formula, symmetry, case, functional, remark, result
ordered W0.5Mo0.5O3, "Cmm2, orthorhombic", -, PBE, doubtful, static dielectric constant ε_0 19.6
ordered Sn0.5Ge0.5Sc2Te4, "C222, orthorhombic", +1% biaxial strain in the (001) plane, PBE, -, unit cell dimension a 8.529 Å; length of lattice vector b 11.99 Å; c 8.390 Å; calculated density 5.389 g/cc; ⟨d_NN⟩ 2.919 Å; minimum distance from Ge to its nearest neighbors 2.912 Å